First-principles data

RhCs2F4Cl2 (100) surface (I4/mmm), film thickness 13.8 Å by DFT (r2SCAN) -> surface energy σ 0.16 J/m²
Sn4Rh6La (P-6m2) by PET-OMAD-S (machine-learned potential) -> isotropic shear modulus μ (Hill approximation) 46.60 GPa, Young's modulus (Voigt–Reuss–Hill average) 127.2 GPa, single-crystal elastic constant C11 209.2 GPa, single-crystal elastic constant C12 144.2 GPa, single-crystal elastic constant C13 121.2 GPa, single-crystal elastic constant C33 218.0 GPa
arsenic dioxide (Pnma), 2D slab, 1 ML by r2SCAN+D3(BJ) -> cleavage energy E_cl 0.97 J/m²
Ga3Pt4Ba2Sb (C222), Ag dopant on a Pt site (Ag_Pt) (site 1 of 3), substituted fraction x = 1/12 by DFT (r2SCAN) -> substitution energy 1.12 eV
BiKSSe (11-20) surface (R3m), film thickness 10.4 Å by hybrid DFT (HSE06) -> surface energy σ 0.38 J/m²
Ti2ZrHfTe6 (Pm) by DFT (r2SCAN) -> near-Fermi-level density of states (DOS, window half-width ≈ 0.4 eV) 0.620 states/eV per atom, ΔE_mix vs. P21/m ZrTiTe3 and P21/m HfTiTe3 -0.116 meV per atom
MgLa2Sn9 (P4/mmm), neutral Mg-on-Sn antisite (site 2 of 4), 24-atom cell by optB86b-vdW -> near-Fermi-level density of states (DOS, window half-width ≈ 0.4 eV) 0.542 states/eV per atom
Sn4PdIr2 (R-3m) by DFT (r2SCAN) -> volume per atom 20.6 Å^3/atom
Al2GaPAs2 (Immm) by OFR2 -> theoretical energy band gap 0.00 eV
Sn2Ge2STe3 (Pm), neutral vacancy on the Te sublattice (V_Te) (next to 1 Ge and 2 Sn), 32-atom supercell, elemental reference states by DFT-LDA (remark: doubtful: it includes the strain energy of another functional's geometry) -> defect formation energy 1.85 eV
Ba6PtS5 (C2/m), P substituting for S (site 3 of 3), 1 in 15 by r2SCAN+rVV10 -> net μ_spin per cell 1 Bohr magnetons, largest on-site spin moment 0.693 Bohr magnetons
CdBa2Sb2 (100) surface (Cmc21), film thickness 4.9 Å by DFT (r2SCAN) -> electron affinity (EA) 1.28 eV
Cu2Ag7 (C2/m) by hybrid DFT (HSE06) -> near-Fermi-level density of states (DOS, window half-width ≈ 0.2 eV) 0.228 states/eV per atom
Mg2Cd2SeTe3 (C2) by hybrid DFT (HSE06) -> theoretical widest gap in the density of states around E_F 2.015 eV, theoretical energy gap between occupied and unoccupied states 2.015 eV
VTiGe (001) surface (P4/nmm), film thickness 21.0 Å by PBEsol+DMFT -> largest persistent d-electron local moment in the paramagnet 0.609 Bohr magnetons, largest unscreened (instantaneous) d-shell local moment 1.857 Bohr magnetons, quasiparticle mass renormalization 1.413
Zn3AuNi4 (Pmma) by hybrid DFT (HSE06) -> near-Fermi-level density of states (DOS, window half-width ≈ 0.4 eV) 0.326 states/eV per atom
SnAlMn4C2 (11-20) surface (P-6m2), film thickness 4.4 Å by PBEsol+DMFT (remark: not the ground state) -> largest persistent d-electron local moment in the paramagnet 2.579 Bohr magnetons, largest unscreened (instantaneous) d-shell local moment 2.988 Bohr magnetons
Ga4Eu (100) surface (I4/mmm), film thickness 6.5 Å by DFT (PBEsol) -> largest on-site spin moment 6.841 Bohr magnetons
CdCu2SiSe3Te (Cm) by rev-vdW-DF2 -> theoretical minimum direct band gap 0.286 eV
AlCuGe (110) surface (F-43m), film thickness 4.1 Å by hybrid DFT (HSE06) -> near-Fermi-level density of states (DOS, window half-width ≈ 0.2 eV) 0.187 states/eV per atom
cubic perovskite MoBaO3, Ge dopant on a Mo site (Ge_Mo), doped with 25% germanium by hybrid DFT (HSE06) -> near-Fermi-level density of states (DOS, window half-width ≈ 0.4 eV) 0.157 states/eV per atom
Ti3Pd5 (P4/mmm), Mg substituting for Pd (next to 5 Pd and 5 Ti), 1 in 20 by DFT (r2SCAN) -> substitution energy 0.59 eV
CsReF6 (R-3), (11-20) surface, 4.0 Å film by hybrid DFT (HSE06) -> magnetic moment per atom 0.25 μB per atom
kagome-staircase nickel orthovanadate, Fe dopant on a Ni site (Fe_Ni) (site 2 of 2), substituted fraction x = 1/6 by DFT (r2SCAN) -> net μ_spin per cell 14 Bohr magnetons, largest on-site spin moment 3.563 Bohr magnetons